Simulation summary

Crystal	Symmetry	Case	Theory	max. d_eff (phase-matched, λ = 2090 nm) [pm/V]	Phase-matched second-harmonic figure of merit d_eff²/n³ at a fundamental wavelength of 2090 nm [pm²/V²]	d_powder(2090 nm) [pm/V]	max. d_SHG (all polarizations parallel, λ = 2090 nm) [pm/V]
AlZnSbTe	Cc	wavelength: 2090	at 2090 nm, r²SCAN carried to HSE06's gap by Miller's rule	42.05	64.21	56.28	79.56